First-principles data

With GGA-PBEsol, we obtain for HfMoN2 (P-6) a near-Fermi-level density of states (DOS, window half-width ≈ 0.4 eV) of 0.197 states/eV per atom, a G_Hill of 159.7 GPa, a polycrystalline Young's modulus (Hill) of 404.6 GPa, a c11 of 479.7 GPa, a c12 of 211.6 GPa and a c13 of 153.8 GPa. Calculations on CaCo2SiGe (Fmm2) with SCAN+rVV10 yield a near-Fermi-level density of states (DOS, window half-width ≈ 0.4 eV) of 0.418 states/eV per atom. With GGA-PBEsol, we obtain for W₂Ti₂GeSi₇ (P4mm, tetragonal) a near-Fermi-level density of states (DOS, window half-width ≈ 0.4 eV) of 0.344 states/eV per atom. Calculations on Ti2Cu (Fmmm) with r²SCAN yield a near-Fermi-level density of states (DOS, window half-width ≈ 0.4 eV) of 0.642 states/eV per atom and a frequency of the highest optical mode at Γ in the computed cell of 298.2 cm-1. With GGA-PBEsol, we obtain for Y2ScPt6Pd3 (C2/m) (+1.5% biaxial strain in the (010) plane) a near-Fermi-level density of states (DOS, window half-width ≈ 0.4 eV) of 0.691 states/eV per atom, a strain-induced change in total energy of 7.454 meV per atom and a mean in-plane stress (negative in compression) of 4.773 GPa. With HSE, we obtain for SrCd₂AgZn intermetallic (Fmm2, orthorhombic) a near-Fermi-level density of states (DOS, window half-width ≈ 0.4 eV) of 0.459 states/eV per atom and a frequency of the highest optical mode at Γ in the computed cell of 171.7 cm-1. With GGA-PBEsol, we obtain for HfZr₃Au₈ intermetallic (Immm, orthorhombic) a near-Fermi-level density of states (DOS, window half-width ≈ 0.4 eV) of 0.491 states/eV per atom, a G_Hill of 40.50 GPa, a polycrystalline Young's modulus (Hill) of 112.5 GPa, a ν_VRH of 0.390, a v_L (polycrystal) of 3.810 km s⁻¹ and a transverse sound velocity v_t of the polycrystalline aggregate of 1.620 km s⁻¹. With GGA-PBEsol, we obtain for Hf₂Pt₂S₂Te₅Se (Cm, monoclinic) a near-Fermi-level density of states (DOS, window half-width ≈ 0.4 eV) of 0.266 states/eV per atom, a G_Hill of 25.21 GPa, a polycrystalline Young's modulus (Hill) of 63.25 GPa, a ν_VRH of 0.254, a v_L (polycrystal) of 2.954 km s⁻¹ and a transverse sound velocity v_t of the polycrystalline aggregate of 1.695 km s⁻¹. With r2SCAN+SOC, we obtain for MnAl₂ intermetallic (P4/mmm, tetragonal) a near-Fermi-level density of states (DOS, window half-width ≈ 0.4 eV) of 0.483 states/eV per atom, a max. atomic spin moment m_s of 2.269 Bohr magnetons and a maximum absolute m_orb over all atomic sites of 0.005 Bohr magnetons. With r²SCAN, we obtain for Ir₂SnGeTe₈ (P1̄, triclinic) a near-Fermi-level density of states (DOS, window half-width ≈ 0.4 eV) of 0.433 states/eV per atom, a G_Hill of 18.38 GPa, a polycrystalline Young's modulus (Hill) of 48.23 GPa, a frequency of the highest optical mode at Γ in the computed cell of 178.8 cm-1, a mixing enthalpy with respect to C2/m IrSnTe₄ and C2/m IrGeTe₄ of 5.933 meV per atom and a ν_VRH of 0.312. Calculations on Ta₂Nb₃W intermetallic (Cm, monoclinic) with WC yield a near-Fermi-level density of states (DOS, window half-width ≈ 0.4 eV) of 1.188 states/eV per atom. With GGA-PBEsol, we obtain for CoIrPt8 (P4/m) a near-Fermi-level density of states (DOS, window half-width ≈ 0.4 eV) of 1.313 states/eV per atom, a spin polarization near the Fermi level of -13.76 %, a G_Hill of 107.1 GPa, a polycrystalline Young's modulus (Hill) of 285.9 GPa, a frequency of the highest optical mode at Γ in the computed cell of 199.3 cm-1 and a max. atomic spin moment m_s of 2.078 Bohr magnetons. Calculations on La2Y2PSbBi2 (P2/m) with HSE yield a near-Fermi-level density of states (DOS, window half-width ≈ 0.4 eV) of 0.113 states/eV per atom and a mixing enthalpy with respect to P2/m La₄PSbBi₂ and P2/m Y₄PSbBi₂ of 23.16 meV per atom. With BLYP, we obtain for SnGe7C4 (P3m1) a near-Fermi-level density of states (DOS, window half-width ≈ 0.4 eV) of 0.171 states/eV per atom. With GGA-PBEsol, we obtain for titanium chromium tin oxide (TiCrSn₂O₈) (Immm, orthorhombic) a near-Fermi-level density of states (DOS, window half-width ≈ 0.4 eV) of 0.233 states/eV per atom, a spin polarization near the Fermi level of 99.95 %, a G_Hill of 98.13 GPa, a polycrystalline Young's modulus (Hill) of 255.6 GPa, a frequency of the highest optical mode at Γ in the computed cell of 769.6 cm-1 and a max. atomic spin moment m_s of 1.774 Bohr magnetons. With r2SCAN+SOC, we obtain for FeRuIr₆ intermetallic (Cmmm, orthorhombic) (remark: not the ground state) a near-Fermi-level density of states (DOS, window half-width ≈ 0.4 eV) of 0.846 states/eV per atom, a max. atomic spin moment m_s of 3.171 Bohr magnetons and a maximum absolute m_orb over all atomic sites of 0.065 Bohr magnetons. With LDA, we obtain for magnesium iron oxide (MgFe₂O₃) (Immm, orthorhombic) a near-Fermi-level density of states (DOS, window half-width ≈ 0.4 eV) of 0.417 states/eV per atom, a spin polarization near the Fermi level of -95.14 % and a max. atomic spin moment m_s of 3.667 Bohr magnetons. Calculations on BaSrFe2O6 (Fm-3m) with SCAN+rVV10 yield a near-Fermi-level density of states (DOS, window half-width ≈ 0.4 eV) of 0.171 states/eV per atom, a spin polarization near the Fermi level of 15.45 %, a max. atomic spin moment m_s of 3.405 Bohr magnetons and a mixing enthalpy with respect to Pm3̄m BaFeO₃ and Pm3̄m SrFeO₃ of 10.88 meV per atom. With HSE, we obtain for Ta₃W₆NbMo₂ intermetallic (Immm, orthorhombic) a near-Fermi-level density of states (DOS, window half-width ≈ 0.4 eV) of 0.414 states/eV per atom. With GGA-PBEsol, we obtain for Ru₃InSiGe (I4/mmm, tetragonal) a near-Fermi-level density of states (DOS, window half-width ≈ 0.4 eV) of 0.493 states/eV per atom, a G_Hill of 78.89 GPa, a polycrystalline Young's modulus (Hill) of 211.3 GPa, a c11 of 336.5 GPa, a c12 of 197.8 GPa and a c13 of 150.2 GPa. With TM, we obtain for In₅AlN₃P₃ (P3m1, trigonal) a near-Fermi-level density of states (DOS, window half-width ≈ 0.4 eV) of 0.065 states/eV per atom. With GGA-PBEsol, we obtain for RuIr₃ intermetallic (Pm3̄m, cubic) a near-Fermi-level density of states (DOS, window half-width ≈ 0.4 eV) of 0.915 states/eV per atom and a frequency of the highest optical mode at Γ in the computed cell of 243.5 cm-1. With r²SCAN, we obtain for Ga4In2N4SbP (Cm) a near-Fermi-level density of states (DOS, window half-width ≈ 0.4 eV) of 0.190 states/eV per atom and a frequency of the highest optical mode at Γ in the computed cell of 668.6 cm-1. With r²SCAN, we obtain for SrRh2GeAs (Fmm2) a near-Fermi-level density of states (DOS, window half-width ≈ 0.4 eV) of 0.545 states/eV per atom and a frequency of the highest optical mode at Γ in the computed cell of 249.2 cm-1.